Calculated properties

amorphous InZnO_x (In/Zn = 1/2), 11 non-hydroxyl O atoms (those within 4 Å of the defect) at interstitial H (charge -1; as a hydroxyl; nearest metals Zn at 2.5 Å, Zn at 2.6 Å, Zn at 2.6 Å, In at 2.7 Å and In at 2.7 Å); r²SCAN (remark: not checked against measurements; a learned potential made the glass; it may ionize in a larger cell; metals trap two of the electrons, and in HSE06 such forms are almost never as stable as charge +1; includes a lasting rearrangement of the glass; without the cell's charged background, about 0.2 eV higher per unit of positive charge); average O 1s XPS binding-energy shift (initial-state approximation, referenced to the same atoms without the defect): 0.04 eV
amorphous InGaZnO4 cooled from the melt at 270 K/ps, 21 O atoms (those within 4 Å of the defect) at an O vacancy with one H 3.5 Å away (charge -1; as H on metal; the missing O was bonded to 1 In and 3 Zn; the metals nearest to the vacant site are In at 1.6 Å, In at 1.8 Å, Zn at 2.0 Å, Zn at 3.6 Å and In at 3.9 Å); r²SCAN (remark: not checked against measurements; a learned potential made the glass; metals trap two of the electrons, and in HSE06 such forms are almost never as stable as charge +1; includes a lasting rearrangement of the glass; without the cell's charged background, about 0.2 eV higher per unit of positive charge); average O 1s XPS binding-energy shift (initial-state approximation, referenced to the same atoms without the defect): 0.07 eV
a-InGaZnO (In:Ga:Zn = 1:4:1), 11 O atoms (those within 4 Å of the defect) at an O vacancy (charge +2; the missing O was bonded to 2 Ga and 1 Zn; nearest metals Ga at 2.1 Å, Ga at 2.4 Å, Ga at 2.8 Å, Ga at 3.0 Å and Zn at 3.2 Å); r²SCAN (remark: not checked against measurements; a learned potential made the glass; without the cell's charged background, about 0.2 eV higher per unit of positive charge); average O 1s XPS binding-energy shift (initial-state approximation, referenced to the same atoms without the defect): 0.30 eV